Calculated properties

wurtzite GaN in P63mc, Mn on Ga's site next to interstitial Li, charge +1, spin 2, about C1 symmetry, nucleus: Mn with 4 N at 1.91 to 2.13 Å and 1 Li at 2.35 Å, part of the defect and with the most spin; PBEsol on HSE06 geometries (remark: transition-metal guests' couplings missed their lab check; the orbital term is left out, and may be large); isotropic ⁵⁵Mn hyperfine coupling a -65.0 MHz; axial ⁵⁵Mn hyperfine coupling b (A∥ = a + 2b) 18.3 MHz